orthorhombic W3ReSe8 in Imm2, S substituting for Se (S_Se) (site 4 of 4), 1 in 16
functional: PET-OMAD-S (machine-learned potential)
remark: doubtful: it includes the strain energy of another functional's geometry
substitutional energy: -0.4 eV